Calculated properties

zirconium ruthenium arsenide (ZrRuAs) in Pnma was studied in r2SCAN, where its interband ε2 (0.5 eV) equals 21, its interband ε2 (0.75 eV) equals 15, its interband ε2 (1 eV) equals 15, its interband ε2 (1.25 eV) equals 31, its interband ε2 (1.5 eV) equals 29 and its interband ε2 (2 eV) equals 20.

Within r2SCAN, lanthanum niobium oxide (LaNb7O12) in P21/c is found to have a hole mass (at 10° from c) of 1.6 m_e, a hole mass (along b) of 2.8 m_e and a hole mass (at 10° from the normal to the bc plane) of 5.9 m_e.

LiCo(CO3)2 in R-3 was studied in r2SCAN+U, where its volume equals 9 Å³/atom.

Within r2SCAN+U, strontium chromite in P4/mbm is found to have a mean electron mass of 13.00 m_e.

Within r2SCAN, intermetallic ScMgZnAl in F-43m is found to have a states at the Fermi level per eV per atom of its element (Sc 3d) of 0.53, a states at the Fermi level per eV per atom of its element (Zn 3d) of 0.006 and a states at the Fermi level per eV per atom of its element (Al 3p) of 0.16.

C26H22CuN8O12 in P-1 was studied in r2SCAN+rVV10, where its nearest neighbours (O–H) equals 1.01 Å, its nearest neighbours (N–H) equals 1.02 Å, its nearest neighbours (C–H) equals 1.08 Å, its nearest neighbours (C–O) equals 1.22 Å, its nearest neighbours (C–N) equals 1.33 Å and its nearest neighbours (Cu–N) equals 1.98 Å.

Within r2SCAN, intermetallic Ti3TaRh4 in Pmma is found to have a permittivity at 633 nm (ε1) of -1.1 and a permittivity at 633 nm (ε2) of 22.

Within r2SCAN+U shifted to the HSE06 gap, NaFeAs2O7 in C2 is found to have an onset of direct absorption at 1 per μm of 4.23 eV, a theoretical onset above band gap of 0.02 eV, an onset of direct absorption at 10 per μm of 4.29 eV, a direct absorption at 589 nm of 0.00 per μm and an efficiency of an ideal solar cell 0.5 μm thick by direct absorption of 0.0 %.

Within r2SCAN+rVV10, C4H8AgN3S in P21/m is found to have an energy above hull of 180 meV/atom, a cohesive energy of 4.20 eV/atom and a density of 2.19 g/cm³.

copper aluminum chromium sulfide (CuAl2Cr3S8) in R3m was studied in r2SCAN, where its elastic constant (C11) equals 167 GPa, its elastic constant (C12) equals 65.5 GPa, its elastic constant (C13) equals 59.4 GPa, its elastic constant (C33) equals 181 GPa, its elastic constant (C44) equals 46.7 GPa and its elastic constant (C14) equals 9.6 GPa.

Within r2SCAN+rVV10, C10H20CaN2O8S2 in P-1 is found to have a shear modulus of 10.8 GPa, a Young's modulus of 28.1 GPa, a Poisson ratio of 0.29, a density of 1.72 g/cm³, a hydrostatic bulk modulus of 17.8 GPa and a universal anisotropy index of 8.5.

Au5ZnIn in Cmcm was studied in r2SCAN, where its electrons per atom (filled shells, In 5p) equals 2.5 and its band centre from the Fermi level (filled shells, In 5p) equals -4.03 eV.